With r2SCAN+U, we obtain for cubic zirconium vanadate in #205 a formation enthalpy of -2.79 eV atom⁻¹.
Calculations on EuAgF4 in #141 with r2SCAN yield a formation enthalpy of -3.06 eV atom⁻¹.